Computed values

When Os₂NiCaO₈ in No. 65 is calculated with r2SCAN+U, the average Bader volume of Ca is 10.9 Å3, the average Bader volume of Ni is 8.8 Å3, the average Bader volume of Os is 10.7 Å3 and the average Bader volume of O is 12.3 Å3.
When Au₄CaGe₂ in No. 12 is calculated with r2SCAN, the V/N is 20.6 Å3/atom.
We ran r2SCAN+rVV10 on Cs2Mg2S3 in C2/m and found that its V/N is 29.2 Å3/atom.
When Cu₃VP₄O₁₆ in No. 6 is calculated with r2SCAN, the intraband plasma frequency is 0.74 eV, the root mean square (RMS) electron velocity on the Fermi surface is 1.77 ×10⁵ m/s, the electrical resistivity times electron MFP is 174 ×10⁻¹⁶ Ω m², the plasma frequency along the direction where it is lowest is 0.02 eV, the largest principal plasma frequency is 1.06 eV and the product of bulk resistivity and mean free path (ρ0λ) along the optimal axis is 81.8 ×10⁻¹⁶ Ω m².
We ran r2SCAN on GaNiMnCr in No. 216 and found that its calculated E_gap is 0.00 eV.
We ran r2SCAN on RhTlRbF₆ in No. 149 and found that its splitting between the top valence band and the next same-spin band is 0.00 eV.
We ran r2SCAN on CaIrZn3 in P4/nmm and found that its Ir 5d electron count per atom (filled states) is 8.7, its centre of gravity of the occupied Ir 5d states with respect to the Fermi energy is -2.33 eV, its Zn 3d electron count per atom (filled states) is 10 and its centre of gravity of the occupied Zn 3d states with respect to the Fermi energy is -7.20 eV.
When Sn₃KBr₇ in No. 12 is calculated with r2SCAN+rVV10, the normalized first moment of the occupied Br 4p projected density of states about the VBM is -2.41 eV.
We ran r2SCAN on AgCuSr₂As₂ in No. 187 and found that its me* (DOS) is 0.073 m_e, its effective density of states in the conduction band at 300 K is 4.9e+17 cm^-3, its gap to the next-higher conduction band is 0.59 eV, its effective hole mass is 0.19 m_e, its hole density-of-states effective mass is 0.39 m_e and its effective DOS Nv (T = 300 K) is 6.1e+18 cm^-3.
When ZnY₄ in No. 12 is calculated with r2SCAN, the yttrium 4d density of states at the Fermi energy per eV per yttrium atom is 0.83 and the zinc 3d density of states at the Fermi energy per eV per zinc atom is 0.015.
When C₁₀H₁₄CuO₄ in No. 14 is calculated with HSE06, the calculated Eg (direct) is 3.69 eV.
When ZrI₂Cl in No. 38 is calculated with r2SCAN+rVV10, the energy separation ΔE to the next valence band is 2.55 eV.
We ran r2SCAN on MnFe3Al4 in P4/mmm and found that its product of resistivity and electron mean free path along the least favourable axis is 25.5 ×10⁻¹⁶ Ω m² and its spin polarization P of the electric current is -7 %.
We ran r2SCAN on Zn₅Au₂Sr in No. 71 and found that its real part of the dielectric function at 633 nm is -19 and its imaginary part of the dielectric function at 633 nm is 20.
We ran r2SCAN+U on U₂CaRa₃O₉ in No. 164 and found that its closest U–O contact distance is 2.09 angstrom, its closest Ca–O contact distance is 2.32 angstrom and its closest Ra–O contact distance is 3.05 angstrom.
We ran r2SCAN on Al₈Au₅Y₂Si₂ in No. 65 (remark: metallic, and in good metals electrons carry most of the heat) and found that its B/G ratio is 2.48, its P-wave velocity VP is 4.85 km/s, its speed of sound (transverse waves) is 2.49 km/s, its average sound speed v_avg is 2.79 km/s, its Debye temperature is 312 K and its minimum phonon thermal conductivity is 0.78 W/(m·K).
We ran r2SCAN on La₂Si₂O₇ in No. 1 and found that its effective mass of electrons at an angle of 28° to the normal of the ab plane is 2.7 m_e, its electron effective mass at 2° from the a axis is 13 m_e and its effective mass of electrons at an angle of 28° to the crystallographic b axis is 16 m_e.
We ran r2SCAN on TiB in No. 63 and found that its CIELAB lightness is 72, its CIELAB a* is 5, its CIELAB yellow-blue coordinate b* is 1 and its CIELAB chroma C* is 5.
When Sr2Pd6Ge in P-3m1 is calculated with r2SCAN, the density of states at the Fermi level is 0.28 per eV per atom.
We ran r2SCAN on Mn3Al9Si in P63/mmc and found that its on-site magnetic moment m_Mn is 1.94 μB and its on-site magnetic moment m_Si is -0.06 μB.
We ran r2SCAN+U+rVV10 shifted to the HSE06 gap on V(BF4)2 in C2/m and found that its optical absorption edge at 1 μm⁻¹ (direct transitions only) is 5.14 eV, its calculated offset of the absorption onset above the band gap is 0.05 eV, its optical absorption edge at 10 μm⁻¹ (direct transitions only) is 9.62 eV, its direct optical absorption coefficient α at λ = 589 nm is 0.00 per μm and its ideal solar conversion efficiency of a 0.5 micron thick PV cell without phonon-assisted absorption is 0.0 %.
When TlSmTe2 in R-3m is calculated with r2SCAN+rVV10 (remark: 4f levels left out), the dE_g/dP is -156 meV/GPa, the calculated slope of Eg versus the natural logarithm of volume is 5.47 eV, the calculated rate of change of the minimum vertical gap with the natural logarithm of volume is 3.67 eV and the bulk modulus under hydrostatic loading is 35.1 GPa.
When NiTeSe₂ in No. 166 is calculated with r2SCAN, the closest Ni–Se contact distance is 2.43 angstrom and the closest Te–Se contact distance is 2.78 angstrom.
When PbCa₃ in No. 221 is calculated with r2SCAN, the real part of the dielectric function at 633 nm is 9.8 and the imaginary part of the dielectric function at 633 nm is 27.